Simulation summary

| crystal | space group | system | functional | remark | result |
|---|---|---|---|---|---|
| CuPdOSe | P4/nmm | (211) surface, ending in PdO over 2 Cu | r2SCAN | - | work function Φ 4.91 eV |
| ZnFeF4 (zinc iron fluoride) | Cmmm | (0 1 0) surface plane, F-terminated, with ZnFeF2 beneath, from the bulk band edges | HSE06 | - | electron affinity (EA) 3.07 eV |
| Zr2Pt2GaSb | I-42d | C on Sb's site, in the growth that favours it most | r2SCAN with HSE06 band edges | - | ΔEf(q = 0) with the Fermi energy at the VBM 5.71 eV; ΔEf(q = -1) with the Fermi energy at the VBM 5.75 eV |
| Bi12SnO20 (bismuth tin oxide) | I23 | N atom occupying an O lattice site, Wyckoff 8c, x = 0.39, y = 0.39, z = 0.39, in the chemical potential limit that most favors the defect | r2SCAN with HSE06 band edges | further charges may be stable | formation energy with the Fermi level at midgap 2.88 eV |